bare monoclinic HfO2(-111), ordered monolayer of the amine C4H11N (R-NH2 → RNH2*, R = butyl), 4.58 molecules per nm², 2 per cell / r2SCAN+rVV10 on rev-vdW-DF2 geometries (remark: not checked against measurements) / reaction energy per molecule (from the uncoated surface and the gas, negative if favourable) -1.49 eV
amorphous In2O3, O atom (bonded to 4 In at 2.11 to 2.36 Å), no defects, quench #2 / r2SCAN with semicore states (remark: such values missed their lab check; a learned potential made the glass) / quadrupole coupling C_Q of ¹⁷O 3.90 MHz
Mn–Mn pair (neutral atoms, isolated), lowest state found, E(AB) − E(A) − E(B) / scalar-relativistic r2SCAN (remark: not checked against measurements) / interaction energy (0.5 Å apart) 1074.1 eV / interaction energy (0.6 Å apart) 536.5 eV / interaction energy (0.7 Å apart) 284.7 eV / interaction energy (0.8 Å apart) 160.0 eV / interaction energy (0.9 Å apart) 92.01 eV / interaction energy (1 Å apart) 52.59 eV
Si, carbon in an interstitial position (C(i)), charge +1, C2v symmetry, local vibrational mode: the highest of 2, mainly a stretch of Si-C / PBEsol at r2SCAN's lattice / harmonic wavenumber (64-site cell) 842 cm-1
gas-phase ion-pair formation e⁻ + Ge(OMe) → Ge⁻ + OCH3⁺ (rearranged) + e⁻ / r2SCAN-D4//ωB97X-D3(BJ) (remark: not checked against measurements) / thermochemical threshold energy at 0 K 9.60 eV
F occupying the oxygen site in amorphous 2:1:2 In-Ga-Zn oxide, mean of the values at the individual sites / HSE06 (relaxed in HSE06) (remark: a learned potential made the glass; not checked against measurements; some sites trap no further electrons; some of its traps are shallow in r2SCAN, and may ionise in a larger cell) / transition level below conduction band (+1/-1) -0.89 eV
free-standing graphene sheet with a six-atom vacancy (one ring), N substituted at its 6 edge sites and one HCl molecule on top / RPBE-D3(0) on r2SCAN+rVV10 geometries (remark: r2SCAN+rVV10 missed its lab check on the few such cases measured) / adsorption energy (in its physisorption well, negative if bound) -0.460 eV
RhAl (space group No. 221), N bound to the Rh vacancy, N coordinated by 4 Al and 1 Rh, vacancy formation energy included, N from NH3 releasing H2, removed Rh referenced to elemental Rh / RPBE on rescaled r2SCAN geometries (remark: not checked against measurements) / solution energy (without zero-point energy) 3.51 eV / solution energy (with zero-point energy from r2SCAN) 3.11 eV
TaNiAs (space group Pnma), r2SCAN structure, axes b < a < c / DFT-HSE06 / product ρλ of resistivity and mean free path (constant mean free path, along a) 49.8 ×10⁻¹⁶ Ω m² / product ρλ of resistivity and mean free path (constant mean free path, along b) 55.2 ×10⁻¹⁶ Ω m² / product ρλ of resistivity and mean free path (constant mean free path, along c) 57.1 ×10⁻¹⁶ Ω m² / product ρλ of resistivity and mean free path (constant mean free path, from the conductivity's mean over directions) 53.8 ×10⁻¹⁶ Ω m²
molybdenum (110) surface with adsorbed C6H6, 1.12 nm² surface supercell / RPBE//rev-vdW-DF2 (remark: not checked against measurements) / mean adsorption energy per adsorbate (negative if bound) (0.9 per nm²) -0.94 eV / mean adsorption energy per adsorbate (negative if bound) (1.8 per nm²) -0.84 eV / mean adsorption energy per adsorbate (negative if bound) (2.7 per nm²) -0.36 eV
Pt substituting for one Al atom at a depth of 2.7 Å in Al-terminated γ-TiAl(110), hkl relative to the axes of the 4-atom unit cell / BEEF-vdW on rescaled rev-vdW-DF2 geometries (remark: the same calculation in rev-vdW-DF2 missed its lab check on pure metals) / substitution energy (Pt taken from solid Pt, Al returned to solid Al) -1.13 eV / segregation energy (from the like site 5.5 Å deep, negative if this site is favored) -0.08 eV
amorphous multicomponent oxide with In, Ga and Zn cations in a mole ratio of 1:1:2, In atom (neighbours O at 2.11, 2.14, 2.16, 2.21, 2.27 and 2.29 Å; nearest metal Zn at 2.85 Å; 3.87 Å from the defect) at interstitial H (charge 0; as H on metal; nearest metals Zn at 1.7 Å, Zn at 2.3 Å, In at 2.7 Å, Ga at 2.7 Å and Zn at 3.0 Å) / LAK on r2SCAN geometries (remark: a learned potential made the glass; this form is never the stable one in HSE06) / net s spin on the atom (in its PAW sphere) -0.001 electrons / net p spin on the atom (in its PAW sphere) -0.001 electrons / net d spin on the atom (in its PAW sphere) 0.001 electrons